{"formula": "a-In–Ga–Zn–O with cation ratio In:Ga:Zn = 3:2:1", "case": "O atom (bonded to 2 In, 1 Ga and 1 Zn at 1.86 to 2.40 Å), defect-free, quenched sample 4", "xc": "LAK on r2SCAN geometries", "remark": "such values missed their lab check; a learned potential made the glass", "¹⁷O quadrupolar coupling constant C_Q [MHz]": 3.60}
{"formula": "non-crystalline Ga2O3", "case": "O atom (bonded to 3 Ga at 1.84 to 1.93 Å), defect-free, quenched sample 5", "xc": "LAK on r2SCAN geometries", "remark": "such values missed their lab check; a learned potential made the glass", "¹⁷O quadrupolar coupling constant C_Q [MHz]": 5.80}
{"formula": "In-Zn-O in the amorphous phase (In:Zn at. ratio 5:1)", "case": "O atom (bonded to 4 In; 2.86 Å from the defect) at an O vacancy holding two H (charge 0; as two H on metals; the missing O was bonded to 2 In and 1 Zn; nearest metals Zn at 2.0 Å, In at 2.2 Å, In at 2.5 Å, Zn at 2.7 Å and In at 3.5 Å)", "xc": "DFT (r2SCAN)", "remark": "such values missed their lab check; a learned potential made the glass; includes a lasting rearrangement of the glass", "¹⁷O quadrupolar coupling constant C_Q [MHz]": 4.56, "η (EFG)": 0.48}
{"formula": "amorphous Ga-Zn oxide (Ga:Zn = 2:1)", "case": "O atom (bonded to 2 Ga and 1 Zn; 3.78 Å from the defect) at interstitial H (charge -1; as a hydroxyl; nearest metals Ga at 2.5 Å, Zn at 2.5 Å, Ga at 2.5 Å, Ga at 2.7 Å and Ga at 2.8 Å)", "xc": "LAK on r2SCAN geometries", "remark": "such values missed their lab check; a learned potential made the glass; metals trap two of the electrons", "¹⁷O quadrupolar coupling constant C_Q [MHz]": 6.16}
{"formula": "a-In–Ga–Zn–O with cation ratio In:Ga:Zn = 2:3:1", "case": "O atom (bonded to 2 Ga; 3.48 Å from the defect) at interstitial H (charge -1; as a hydroxyl; nearest metals Ga at 2.4 Å, Ga at 2.8 Å, Zn at 2.8 Å, In at 2.9 Å and In at 3.1 Å)", "xc": "DFT (r2SCAN)", "remark": "such values missed their lab check; a learned potential made the glass; it may ionize in a larger cell; metals trap two of the electrons, and in HSE06 such forms are almost never as stable as charge +1; includes a lasting rearrangement of the glass; the sign means little, as η is near 1", "¹⁷O quadrupolar coupling constant C_Q [MHz]": 4.44, "η (EFG)": 0.92}
{"formula": "In-Ga-O in the amorphous phase (In:Ga at. ratio 1:5)", "case": "O atom (bonded to 3 Ga at 1.86 to 1.88 Å), defect-free, quenched sample 8", "xc": "LAK on r2SCAN geometries", "remark": "such values missed their lab check; a learned potential made the glass", "¹⁷O quadrupolar coupling constant C_Q [MHz]": 4.92}
{"formula": "a-In–Ga–Zn–O with cation ratio In:Ga:Zn = 2:1:2", "case": "O atom (bonded to 3 In; 3.08 Å from the defect) at an O vacancy holding two H (charge +2; as one H on metal and a hydroxyl; the missing O was bonded to 3 In and 1 Zn; nearest metals Zn at 1.9 Å, In at 2.1 Å, In at 2.2 Å, Ga at 3.7 Å and In at 3.8 Å)", "xc": "HSE06 on r2SCAN geometries", "remark": "such values missed their lab check; a learned potential made the glass; the sign means little, as η is near 1", "¹⁷O quadrupolar coupling constant C_Q [MHz]": -3.82}
{"formula": "a-In–Ga–Zn–O with cation ratio In:Ga:Zn = 3:1:1", "case": "O atom (bonded to 3 In and 1 Zn; 3.09 Å from the defect) at an O vacancy holding one H (charge +1; as H on metal; the missing O was bonded to 2 In and 2 Zn; nearest metals Zn at 1.9 Å, Zn at 1.9 Å, In at 2.1 Å, In at 2.5 Å and Zn at 3.7 Å)", "xc": "HSE06 on r2SCAN geometries", "remark": "such values missed their lab check; a learned potential made the glass", "¹⁷O quadrupolar coupling constant C_Q [MHz]": -1.55}
{"formula": "a-In–Ga–Zn–O with cation ratio In:Ga:Zn = 2:1:3", "case": "O atom (bonded to 1 In and 3 Zn; 3.41 Å from the defect) at an O vacancy holding one H (charge +1; as H on metal; the missing O was bonded to 2 In and 2 Zn; nearest metals Zn at 2.0 Å, In at 2.1 Å, In at 2.4 Å, Zn at 2.5 Å and Zn at 3.5 Å)", "xc": "LAK on r2SCAN geometries", "remark": "such values missed their lab check; a learned potential made the glass", "¹⁷O quadrupolar coupling constant C_Q [MHz]": 1.56}
{"formula": "a-In–Ga–Zn–O with cation ratio In:Ga:Zn = 10:1:1", "case": "O atom (bonded to 2 In and 1 Ga; 3.21 Å from the defect) at an O vacancy (charge 0; the missing O was bonded to 3 In and 1 Ga; nearest metals Ga at 1.7 Å, In at 1.9 Å, In at 2.4 Å, In at 2.9 Å and In at 3.5 Å)", "xc": "LAK on r2SCAN geometries", "remark": "such values missed their lab check; a learned potential made the glass", "¹⁷O quadrupolar coupling constant C_Q [MHz]": 4.40}
{"formula": "In-Ga-O in the amorphous phase (In:Ga at. ratio 1:1)", "case": "O atom (bonded to 3 In; 3.08 Å from the defect) at an O vacancy holding two H (charge 0; as two H on metals; the missing O was bonded to 2 In and 1 Ga; nearest metals Ga at 1.7 Å, In at 2.2 Å, In at 2.2 Å, In at 3.6 Å and Ga at 3.7 Å)", "xc": "DFT (r2SCAN)", "remark": "such values missed their lab check; a learned potential made the glass", "¹⁷O quadrupolar coupling constant C_Q [MHz]": 5.86, "η (EFG)": 0.34}
{"formula": "In-Ga-O in the amorphous phase (In:Ga at. ratio 2:1)", "case": "O atom (bonded to 1 In and 2 Ga; 3.90 Å from the defect) at an O vacancy (charge +2; the missing O was bonded to 3 In and 1 Ga; nearest metals In at 2.3 Å, Ga at 2.4 Å, In at 2.5 Å, In at 3.2 Å and Ga at 3.5 Å)", "xc": "HSE06 on r2SCAN geometries", "remark": "such values missed their lab check; a learned potential made the glass", "¹⁷O quadrupolar coupling constant C_Q [MHz]": 6.35}